First-principles data

Within PBEsol ΔSCF on r2SCAN+rVV10 geometries, a surface Hf atom (bonded to 3 O and 4 F; 2.7 Å below the surface's top heavy atom) of amorphous HfO2 with 6.7 F per nm² (remark: its lab check passed, but had no case like this; one small patch, and a learned potential made the glass; the surface is metastable, as it has a lower form; less sure for a transition metal in a compound) is found to have a core-level Hf 4f7/2 binding-energy shift (relative to the substrate's own line) of 0.93 eV.